Simulation summary

With r²SCAN+U+rVV10 and HSE06, we obtain for MnSO3·3H2O (P21/c) an electronic permittivity of 2.58, an ionic permittivity of 3.40, a refractive index of 1.61, a birefringence of 0.045, a reflectance below the gap of 0.054 and an electronic polarisability of 10.3 Å³ per formula unit. When MnSO3(H2O)3 (gravegliaite, Pnma) is measured, the refractive index is 1.636 (single crystal, at 589 nm, greatest principal value).

With r2SCAN meta-GGA, we obtain for Ba3Rh2HfO9 (P-3m1) a rms displacement at 298 K (Ba, c) of 0.073 Å, a rms displacement at 298 K (Ba, perpendicular to c) of 0.073 Å, a rms displacement at 298 K (Rh, c) of 0.049 Å, a rms displacement at 298 K (Rh, perpendicular to c) of 0.049 Å, a rms displacement at 298 K (Hf, c) of 0.052 Å and a rms displacement at 298 K (Hf, perpendicular to c) of 0.054 Å.